With r²SCAN, we obtain for ScTi6Sn4 (R-3m, rhombohedral) an average Bader charge of Sc of 1.49 e, an average Bader charge of Ti of 0.84 e and an average Bader charge of Sn of -1.63 e.